{"compound": "Rb3CmAt6", "space_group": "C2, #5", "method": "r²SCAN+rVV10", "per-atom electron population of the occupied Rb(4p) states": 6.0, "band center ε_4p − E_VBM of occupied Rb states [eV]": -10.17, "Cm 6d electron count per atom (filled states)": 1.8, "ε_6d − E_VBM (Cm, occupied states) [eV]": -2.12, "Cm 5f electron count per atom (filled states)": 7.1, "ε_5f − E_VBM (Cm, occupied states) [eV]": -2.74}
{"compound": "AsOF", "space_group": "P2_1/c, #14", "method": "r²SCAN+rVV10", "electron DOS mass mde [m₀]": 3.0, "300 K effective density of conduction-band states NC [cm⁻³]": 1.3e+20, "energy difference between the first and second conduction bands [eV]": 0.40, "hole effective mass [m₀]": 2.0, "hole DOS effective mass [m₀]": 3.1, "Nv at 300 K [cm⁻³]": 1.4e+20}